{"formula": "near-interface Si dangling bond with three O back-bonds at SiO₂/Si-strained Si₀.₇₅Ge₀.₂₅(110)", "case": "4.3 Å into the amorphous SiO2 from interface 2, total charge 0, reaction: Si-H + HF → Si-F + H2", "xc": "RPBE", "remark": "one path at one site in one model; not checked against measurements", "forward barrier [eV]": 1.60}
{"formula": "O vacancy near the interface of SiO₂ on 4H-SiC, polar (0001)/(000-1) faces", "case": "5.2 Å into the amorphous SiO2 from interface 1, the Si face, (0001), of 4H-SiC against SiO2, total charge 0, reaction: Si-Si + NH3 → Si-NH2 + H-Si", "xc": "HISS", "remark": "one path at one site in one model; an end point may not be fully relaxed; the path dips below its start; the reactants have a lower arrangement; not checked against measurements", "forward barrier [eV]": 0.69, "reaction energy (final less initial state) [eV]": -1.86}
{"formula": "near-interface O vacancy in SiO₂/Si(001)", "case": "0.0 Å into the Si from interface 1, total charge 0, reaction: among the atoms of Si-Si + HCl, a step that breaks Si-Si and Cl-H and forms Si-H, Si-H and Si-Cl", "xc": "HISS", "remark": "one path at one site in one model; a more direct path may be much lower; not checked against measurements", "forward barrier [eV]": 1.27, "reverse barrier [eV]": 0.63}
{"formula": "a Si dangling bond (backed by three Si) near the interface of Al2O3 on Si(001)", "case": "0.9 Å into the Si from interface 1, the upper (001) face of Si against Al2O3, total charge -1, reaction: Si-H + H in a bond of the channel → bare Si + H2", "xc": "DFT-r2SCAN", "remark": "one path at one site in one model; the bonds that change differ from those named; the same calculation in HSE06 missed its lab check", "forward barrier [eV]": 1.97}